Calculated properties

r2SCAN predicts that intermetallic Ca5IrAu2 [Pbam] has a reflectance at 450 nm of 51 %, a reflectance at 550 nm of 55 %, a reflectance at 633 nm of 55 % and a reflectance at 650 nm of 56 %.
r2SCAN gives the magnesium rhodium fluoride MgRhF6 [R-3] an effective valence band density of states (300 K) of 1.6e+21 cm^-3, an energy separation to the next valence band of the same spin of 0.00 eV and an energy spacing ΔE between the α- and β-spin valence-band tops of 0.35 eV.
r2SCAN gives LaSeS [P2_1/c] an E(VB) − E(VB−1) of 0.00 eV.
r2SCAN gives intermetallic TiRh [Cmcm] an ε_1 at 633 nm of 4.3 and an imaginary permittivity ε″ at 633 nm of 24.